Computed values

| Compound | Case | Theory | Remark | Result |
|---|---|---|---|---|
| In on Al's site near the interface of Al2O3 on As-terminated In0.5Ga0.5As(001) | 0.4 Å deep in a-Al2O3 from interface 1 (top As-terminated (001) surface of In0.5Ga0.5As), 4-fold O-coordinated site | HSE | one site in one model; the glass itself may hold the carrier; includes a wider rearrangement of the stack; not converged with the cell's size; this method missed its lab check | trap energy ET − EV for the 0/-2 transition, with respect to the In0.5Ga0.5As valence band 0.41 eV; energy from the 0/-2 defect transition level up to the In0.5Ga0.5As CBM 0.11 eV; (0/-2) charge transition level above the a-Al2O3 VBM 4.46 eV; conduction band minimum of amorphous Al2O3 minus the (0/-2) charge transition level 0.97 eV |
| a Ga vacancy near the interface of pseudomorphic In0.5Ga0.5As on InP(001) | 2.3 Å into the In0.5Ga0.5As from interface 1, at a site bonded to 4 As | HISS | one site in one model; the defect moves or rebonds away from this site; not converged with the cell's size; the same calculation in HSE06 missed its lab check | trap energy ET − EV for the +3/+1 transition, with respect to the In0.5Ga0.5As valence band 0.04 eV; trap energy ET − EV for the +1/-2 transition, with respect to the In0.5Ga0.5As valence band 0.66 eV |